When a neutral Ga interstitial in InGa4AsSb4 (space group R3m) (30-atom cell) is calculated with r2SCAN+SOC, the N(E) within ~0.4 eV of E_F is 0.155 states/eV per atom.
We ran mTASK on Bi3 P4 S4 Sb1 (space group P1, triclinic) (remark: doubtful) and found that its m_e* is 0.31 m₀.
We ran DFT-r2SCAN on neutral Si_i in Ge2 Si3 (space group Imma, orthorhombic) (simulation box of 50 atoms) and found that its maximum change in position of a host atom is 0.123 Å.
We ran DFT-PBEsol on the mitrofanovite Pt3Te4 (11-20) surface (space group R-3m, rhombohedral) (film 10.0 angstroms in thickness) and found that its N(E) within ~0.2 eV of E_F is 0.523 states/eV per atom.